Simulation summary

crystal & space group & system & observed & functional & remark & result \\
\hline
MoCoRh5In & Pmmm, #47 & - & - & PBEsol & - & longitudinal speed of sound in a polycrystal 5.990 km/s; transverse speed of sound in a polycrystal 3.331 km/s; elastic Debye temperature 459.3 K \\
La8AgAuAl2 & I4/mmm, #139 & +3% [100]/[001] shear strain & - & PBEsol & without LO-TO splitting & top optical phonon 226 cm⁻¹ \\
Cu2InGaO4 & Pmma, #51 & - & - & r²SCAN+D3(BJ)-ATM & - & volume 12.2 Å³ per atom \\
CdGa4Bi4Te & R3m, #160 & - & - & PBEsol & without LO-TO splitting & top optical phonon 191 cm⁻¹ \\
Ba2HfTiRh2As4 & C222, #21 & cell parameters taken from Ba2HfTiRh2P4 & - & PBEsol & without LO-TO splitting & top optical phonon 315 cm⁻¹ \\
TaNb3AsBi3 & Pmm2, #25 & - & - & PET-OMat-S (machine-learned potential) & - & bulk modulus 118 GPa \\
Bi2SeSTe & Cm, #8 & - & - & HSE06+D3(BJ) & - & volume 28.0 Å³ per atom \\
stannite Cu2ZnSiTe4 & I-42m, #121 & P = 1.5 GPa & Cu2ZnSiTe4 (stannite, I-42m) at ambient pressure: density 5.77 g/cm³ (300 K, X-ray); Cu2ZnSiTe4 (tetragonal, I-42m) at ambient pressure: a = 5.98, c = 11.78 Å & HSE06 & - & lattice constant a 5.946 Å; lattice constant c 11.86 Å; density 5.788 g/cm³; mean distance to the nearest neighbour 2.550 Å; shortest distance from Si to its first shell of neighbours 2.527 Å; longest distance from Si to its first shell of neighbours 2.527 Å \\
Nb3SeTe8 & C2/m, #12 & - & - & r2SCAN & - & density of states within about 0.4 eV of the Fermi level 0.635 states/eV per atom \\
NbV2Zn3 & C2/m, #12 & - & - & r2SCAN & - & mean distance from the Zn site to its 12 nearest neighbours 2.720 Å \\
AgCd2InS4 & I-42m, #121 & - & - & HLE16 & - & calculated band gap 2.16 eV \\
VNb2C2 & Immm, #71 & - & - & r²SCAN+SOC & - & volume 12.1 Å³ per atom \\
B19 NbPt & - & [001] axis strained uniaxially by -0.8% & - & HSE06 & - & lowest optical phonon at the zone centre (negative if imaginary) 78.76 cm⁻¹ \\
thallium hexafluorophosphate & R-3m, #166 & - & - & r²SCAN0 & - & calculated smallest direct gap 8.445 eV \\
TiSiC2 & P63mc & - & - & PET-OMAD-S (machine-learned potential) & without LO-TO splitting & top optical phonon 785 cm⁻¹ \\
ScIn3AlN5 & R3m, #160 & uniaxial [1-100] strain of +3%, laterally clamped & - & r²SCAN+D3(BJ) & - & energy relative to the unstrained cell 9.477 meV/atom; uniaxial stress, positive in tension 6.996 GPa \\
ZrBiSe & Immm & - & - & LDA & - & volume 23.6 Å³ per atom \\
YSc2InN4 & P4/mmm, #123 & +2% (001) biaxial strain, out-of-plane dimension fixed & - & PBEsol & doubtful: the gap is so narrow that the bands may be crossed or inverted & calculated band gap 0.08 eV \\
Cs2Pd3Se4 & Fmmm, #69 & cell parameters taken from Cs2Ni3Se4 & - & BEEF-vdW & - & calculated band gap 0.79 eV \\
CsRb4I2Cl3 & Immm & - & - & HSE06 & - & volume 44.3 Å³ per atom \\
BaAl & Cmcm, #63 & - & - & MS1 & doubtful: it relaxed to a cell whose proportions differ from the given one's by over 8% & energy of formation -0.19 eV per atom \\
MgInAlSe3S & P1 & - & - & PET-OMAD-S (machine-learned potential) & - & volume 25.9 Å³ per atom \\
La2SbSe & C2/m, #12 & - & - & HSE06 & - & volume 31.6 Å³ per atom \\
Li4IClBr2 & I-4, #82 & - & - & r2SCAN & without LO-TO splitting & top optical phonon 367 cm⁻¹ \\
Ca2Sb & P4/nmm, #129 & - & - & r2SCAN & - & energy of formation -0.95 eV per atom \\
WTi2S2Se4 & Cm, #8 & - & - & LDA & doubtful: it includes the strain energy of another functional's geometry & energy of formation -0.95 eV per atom \\
K2GeBr4 & C2/m, #12 & biaxial ε_∥ = +1%, (001) plane & - & PBEsol & - & lowest optical phonon at the zone centre (negative if imaginary) -34.02 cm⁻¹; mean electronic relative permittivity 4.044; long-wavelength refractive index (mean over directions) 2.011 \\
chalcopyrite copper indium diselenide & I-42d, #122 & [110] axis strained uniaxially by -0.8% & unstrained CuInSe2 (I-42d): thermal conductivity 0.086 W/(cm K), or 8.6 W/(m K) (273 K); unstrained CuInSe2 (chalcopyrite, I-42d): thermal conductivity 3.7 W/(m K) (300 K), thermal conductivity 0.086 W/(cm K) & PBEsol & - & lowest optical phonon at the zone centre (negative if imaginary) 56.23 cm⁻¹; mean lattice thermal conductivity at 300 K 7.644 W/(m K); lattice thermal conductivity across the c axis at 300 K 7.582 W/(m K); lattice thermal conductivity along the c axis at 300 K 7.766 W/(m K); mean lattice thermal conductivity at 300 K with a single isotope of each element 7.708 W/(m K) \\
ZnAlBO4 & I-4 & +1.6% biaxial strain in the (001) plane, other dimensions held & - & PBEsol & - & static permittivity 7.4 \\
BGa3Al4N8 & P3m1, #156 & - & - & PBEsol & - & elastic constant C13 107.6 GPa; elastic constant C33 421.6 GPa; elastic constant C44 95.10 GPa; Poisson's ratio (Hill average) 0.344; Vickers hardness (empirical estimate) 10.82 GPa; longitudinal speed of sound in a polycrystal 8.226 km/s \\
LaY2NC2 & P-3m1, #164 & - & - & MACE-MPA-0 (machine-learned potential) & - & elastic constant C44 33.42 GPa; Poisson's ratio (Hill average) 0.320; longitudinal speed of sound in a polycrystal 5.308 km/s; transverse speed of sound in a polycrystal 2.731 km/s; elastic Debye temperature 352.4 K \\
BaSrAlGe & Amm2, #38 & - & - & HSE06 & - & transverse speed of sound in a polycrystal 2.314 km/s; elastic Debye temperature 236.1 K \\